Calculated properties

With M08-SO, we obtain for iron incorporated on the magnesium sublattice in wurtzite-stannite MgCu2SiSe4 (1 in 8) a net spin magnetic moment per cell of 4 Bohr magnetons and a largest atomic spin magnetic moment of 3.674 Bohr magnetons.
With DFT-PBEsol, we obtain for Ba2Al3GaSe8 (Pm) a heat of formation of -1.23 eV per atom.